Simulation summary

Q: What does r²SCAN give for monoclinic Ti4PS5 in C2/m, monoclinic?
A: The permittivity at 633 nm (ε1) is 3.5 and the permittivity at 633 nm (ε2) is 9.8.

Task: estimate the r²SCAN result for cubic Ti3W in Fm-3m, cubic.
Answer: permittivity at 633 nm (ε1) 0.88 and permittivity at 633 nm (ε2) 14

Q: What does r2SCAN+rVV10 give for trigonal Ba2Pt in P-3m1, trigonal?
A: The permittivity at 633 nm (ε1) is -2.4 and the permittivity at 633 nm (ε2) is 7.5.

Task: estimate the r²SCAN result for tetragonal Ba2Ru2Ga5 in P4/mmm, tetragonal.
Answer: permittivity at 633 nm (ε1) 7.5 and permittivity at 633 nm (ε2) 8.9

Task: estimate the r²SCAN result for YScIrZn in F-43m.
Answer: permittivity at 633 nm (ε1) 0.46 and permittivity at 633 nm (ε2) 8.3

Q: What does r²SCAN give for hexagonal SrMgSn in P-62m, hexagonal?
A: The permittivity at 633 nm (ε1) is 0.94 and the permittivity at 633 nm (ε2) is 33.

Task: estimate the r²SCAN result for Cu5Zn8 in I-43m.
Answer: permittivity at 633 nm (ε1) -17 and permittivity at 633 nm (ε2) 25

Q: What does r²SCAN give for Ag2AuSb in P4/mmm?
A: The permittivity at 633 nm (ε1) is -12 and the permittivity at 633 nm (ε2) is 21.

Q: What does r²SCAN give for hexagonal LaPdCu in P-6m2, hexagonal?
A: The permittivity at 633 nm (ε1) is 3.8 and the permittivity at 633 nm (ε2) is 13.

Task: estimate the r²SCAN result for orthorhombic ScZrGa4 in Immm, orthorhombic.
Answer: permittivity at 633 nm (ε1) 5.4 and permittivity at 633 nm (ε2) 19

Q: What does r²SCAN give for ZrAgZn10 in Pmmm?
A: The permittivity at 633 nm (ε1) is 8.6 and the permittivity at 633 nm (ε2) is 24.

Q: What does r²SCAN give for trigonal Hf6C in P-31m, trigonal?
A: The permittivity at 633 nm (ε1) is 5.6 and the permittivity at 633 nm (ε2) is 20.

Q: What does r2SCAN+rVV10 give for monoclinic Y4GeBiTe2 in P2/m, monoclinic?
A: The permittivity at 633 nm (ε1) is 9.1 and the permittivity at 633 nm (ε2) is 11.

Task: estimate the r²SCAN result for Ca5YPd6 in Cmmm.
Answer: permittivity at 633 nm (ε1) -11 and permittivity at 633 nm (ε2) 8.3

Task: estimate the r²SCAN result for orthorhombic Ag2V3TeS6 in Amm2, orthorhombic.
Answer: permittivity at 633 nm (ε1) 11 and permittivity at 633 nm (ε2) 15

Q: What does r²SCAN give for orthorhombic dinickel boride (Ni2B) in Pnma, orthorhombic?
A: The permittivity at 633 nm (ε1) is -2.4 and the permittivity at 633 nm (ε2) is 25.